Simulation summary

ordered K0.5Li0.5Ag3Se2 (No. 8) by GGA-PBEsol → near-Fermi-level density of states (DOS, window half-width ≈ 0.4 eV) 0.072 states/eV per atom
Pb3CGe2 (F222) by GGA-PBEsol → near-Fermi-level density of states (DOS, window half-width ≈ 0.4 eV) 0.278 states/eV per atom
GaAl5As5P (No. 8) by GGA-PBE → near-Fermi-level density of states (DOS, window half-width ≈ 0.4 eV) 0.271 states/eV per atom, energy relative to the composition-weighted average of GaAl5As6 and GaAl5P6 in their C2/m forms 1.900 meV/atom
GaAl3 (Cmmm) by GGA-PBEsol → near-Fermi-level density of states (DOS, window half-width ≈ 0.4 eV) 0.396 states/eV per atom
zirconium trichloride (ZrCl3) (No. 193), neutral point defect Vac_Zr, 24-atom cell by DFT-LDA (remark: doubtful: the average over energy may be far from the value at the Fermi level itself, and can even change the other way) → near-Fermi-level density of states (DOS, window half-width ≈ 0.4 eV) 0.015 states/eV per atom
Cs2NbF6 (No. 164), neutral point defect Vac_Cs, 27-atom cell by LAK (remark: doubtful) → near-Fermi-level density of states (DOS, window half-width ≈ 0.4 eV) 0.457 states/eV per atom
D019 ZrNi3 (No. 194), point defect Pt_Ni, 1 in 18 by r²SCAN → near-Fermi-level density of states (DOS, window half-width ≈ 0.4 eV) 0.342 states/eV per atom
Si2CGe (No. 160), point defect B_C (site 2 of 2), 1 in 8 by GGA-PBEsol → near-Fermi-level density of states (DOS, window half-width ≈ 0.4 eV) 0.179 states/eV per atom
CoNi3Si8 (No. 47), neutral point defect Co_Si (next to 4 Ni), 24-atom cell by GGA-PBE → near-Fermi-level density of states (DOS, window half-width ≈ 0.4 eV) 0.376 states/eV per atom
RuO2 (P42/mnm) by revPBE → near-Fermi-level density of states (DOS, window half-width ≈ 0.4 eV) 0.619 states/eV per atom
Zr3CN2 (I4/mmm) by GGA-PBEsol → near-Fermi-level density of states (DOS, window half-width ≈ 0.4 eV) 0.256 states/eV per atom
diniobium carbide (Nb2C) (No. 62) by r²SCAN → near-Fermi-level density of states (DOS, window half-width ≈ 0.4 eV) 0.374 states/eV per atom